Computed values

PBEsol (partly with r²SCAN force constants) + T-matrix and Boltzmann transport gives a Nb substitutional on C (Nb_C) in 4H-SiC (space group P63mc) (4H phase, Nb displaced from the quasi-cubic C site on relaxation, +1 charge state, without phonon-electron scattering, isotropic average) (remark: the same calculation in r2SCAN missed its lab check on dopants that give free carriers; the defect's scattering is probably a little low; from a small supercell, whose images affect the defect strongly) a threshold defect concentration (10% decrease in lattice thermal conductivity κ_lat, 300 K) of 1.2e+18 cm⁻³ and a threshold defect concentration (50% decrease in lattice thermal conductivity κ_lat, 300 K) of 2.3e+19 cm⁻³.